Simulation summary

At the DFT (r2SCAN) level, tetragonal CaHf5Pd (space group P4/nmm, no. 129) shows a calculated band gap of 0.00 eV.